First-principles data

| compound | space group | case | theory | remark | result |
|---|---|---|---|---|---|
| monoclinic Hg₅Se₂Te₃ | No. 5 | -3% biaxial strain in the (001) plane | Stillinger-Weber (force field) | - | strain energy 11.07 meV per atom; average in-plane stress (tensile positive) -1.861 GPa |
| Ge7Si3 | R3m | +4.5% uniaxial strain along [0001] | PBE | - | strain energy 19.25 meV per atom; uniaxial stress σ (positive in tension) 5.689 GPa |
| ScBi2FeO6 | R3 | +3% biaxial strain in the (0001) plane, other dimensions held | SevenNet-l3i5 (machine-learned potential) | - | strain energy 20.87 meV per atom; average in-plane stress (tensile positive) 7.532 GPa |
| monoclinic Y₂SiGeO₇ | No. 8 | -2% uniaxial strain along [010] | PBEsol | - | strain energy 1.589 meV per atom; uniaxial stress σ (positive in tension) -1.715 GPa |
| monoclinic SnSiS₂Se₂ | No. 5 | +4.5% biaxial strain in the (001) plane, other dimensions held | PBEsol | - | strain energy 14.22 meV per atom; average in-plane stress (tensile positive) 1.731 GPa |
| Pb3Ti2SnO9 | P4mm | -1% biaxial strain in the (100) plane | PBEsol | - | strain energy 1.814 meV per atom; average in-plane stress (tensile positive) -2.026 GPa |
| monoclinic HfZr₂TiO₈ | No. 6 | +3.6% shear strain between [010] and [100] | PBE | - | strain energy 1.054 meV per atom; shear component of the stress tensor 1.683 GPa |
| Ca2ZnN2 | I4/mmm | +2.4% biaxial strain in the (001) plane, other dimensions held | PET-MAD-S 1.6 (machine-learned potential) | - | strain energy 9.856 meV per atom; average in-plane stress (tensile positive) 3.866 GPa |
| tetragonal Ti₂CN | No. 123 | -1.6% uniaxial strain along [100] | GFN1-xTB (tight binding) | - | strain energy 2.410 meV per atom; uniaxial stress σ (positive in tension) -5.332 GPa |
| monoclinic Sn₄Se₅S₃ | No. 8 | +1.5% uniaxial strain along [001] | MACE-MPA-0+D3(BJ) (machine-learned potential) | - | strain energy 0.427 meV per atom; uniaxial stress σ (positive in tension) 0.368 GPa |
| In2SeS | - | sheet, -1.2% biaxial strain in its plane | PET-OMat-S (machine-learned potential) | - | strain energy 2.151 meV per atom; mean in-plane 2D stress (positive = tensile) -0.839 N/m |
| hcp zinc | - | +1% uniaxial strain along [0001] | PBE | doubtful | strain energy 0.400 meV per atom |
| rhombohedral Na₂SnWO₆ | No. 148 | -0.75% biaxial strain in the (0001) plane | PBEsol | - | strain energy 1.294 meV per atom; average in-plane stress (tensile positive) -2.129 GPa |
| trigonal WMoS₃Se | No. 156 | +1% biaxial strain in the (0001) plane | MACE-MPA-0+D3(BJ) (machine-learned potential) | - | strain energy 3.287 meV per atom; average in-plane stress (tensile positive) 2.808 GPa |
| fcc cobalt | - | -2.4% biaxial strain in the (001) plane | PET-OMat-S (machine-learned potential) | - | strain energy 9.873 meV per atom; average in-plane stress (tensile positive) -6.244 GPa |
| rhombohedral GaAlAsSb | No. 160 | +2% biaxial strain in the (10-10) plane | PBEsol | - | strain energy 7.529 meV per atom; average in-plane stress (tensile positive) 2.352 GPa |